{"compound": "gaseous ZnEt(SiMe3)", "system": "name: ethyl(trimethylsilyl)zinc", "method": "ωB97M-V without VV10//ωB97X-D3(BJ)", "remark": "not checked against measurements", "static isotropic electronic polarizability α_iso [Å^3]": 18.2}
{"compound": "polar orthorhombic (Pca21) ZrO2 with Y on 3.12% of the cation sites and Nb on 3.12% of the cation sites", "system": "0 GPa, Zr30YNbO64 quasirandom supercell, single configuration", "method": "HSE06", "εr^S (static, mean)": 25.4, "static dielectric constant along the long a axis at fixed strain": 21.3, "εb at fixed strain (static)": 27.4, "static relative permittivity εr along the polar c-axis at constant strain": 27.3}
{"compound": "the transition state of the gas-phase ligand exchange MoO2Br2 + SiCl4 → MoO2BrCl + SiBrCl3", "system": "singlet path", "method": "ωB97X-D3(BJ)", "imaginary-mode wavenumber (magnitude) [1/cm]": 62, "net Hirshfeld charge on the first reactant moiety [e]": 0.07}
{"compound": "single Mo adatom on Mo(110) with 25% of the surface-layer atoms replaced by Co", "method": "PBEsol", "remark": "the added element's arrangement is assumed", "shortest interatomic distance to Mo at the top of the lowest hopping barrier [Å]": 2.25, "height above the topmost atom of the clean surface at the saddle point of the lowest-barrier hop [Å]": 1.78, "Bader partial charge at the lowest-barrier hop's transition state [e]": -0.03, "magnitude of the adatom's Hirshfeld magnetic moment (spin only) at the easiest hop's transition state [μB]": 0.02}
{"compound": "amorphous SiO2 surface with 4.1 OH groups per nm²", "system": "band of the Si-O stretch of O bonded to Hf and Si (mixed with the Si-O stretch of OH bonded to Si; motion of the slab's own bonds; the higher in wavenumber of 2 such; one mode per cell) at the reacting site after the step O-H* + O-Hf(C5H5)(NMe2)2* → (O)2Hf(C5H5)(NMe2)* + HNMe2 (earlier: HfCp(NMe2)3 binds at O-H and loses NMe2 as HNMe2), in-plane cell area of 1.5 nm²", "method": "rev-vdW-DF2", "remark": "such values missed their lab check in r2SCAN+rVV10; one small patch, and a learned potential made the glass; the product may have lower forms", "vibrational frequency in the harmonic approximation [1/cm]": 987}
{"compound": "diamond cubic Si", "space_group": "Fd-3m", "system": "As on Si's site next to Zn on Si's site, charge 0, spin 1/2, about Cs symmetry, nucleus: Si with 4 Si at 2.36 to 2.37 Å, 3.83 Å from the atom with the most spin, mean of 2 alike", "method": "r²SCAN on HSE06 geometries", "integrated spin magnetization in the atom's Voronoi volume [electrons]": 0.029}
{"compound": "bare tungsten(110)", "system": "reaction BuSH → C4H9* + S* + H* (in which further bonds part too; BuSH = butanethiol), in-plane cell area 1.13 nm², pressure of the gas 10 Pa", "method": "transition-state theory on optB88-vdW//r²SCAN+rVV10", "remark": "r2SCAN+rVV10 missed its lab check on sticking probabilities; a lower path may exist; with estimated vibrations", "log10 of the forward rate constant from the adsorbed state (s⁻¹) at 250 °C": 4.4}
{"compound": "Sb_2 cluster on the clean α-Al2O3(0001) surface", "system": "without surface reaction", "method": "HSE06+D3(BJ)//r²SCAN+rVV10", "remark": "the same calculation in r2SCAN+rVV10 missed its lab check; the heaped form may be barely stable, or a saddle; the flat form isn't level", "energy of the heaped or upright form less the flat-lying form [eV]": 1.06}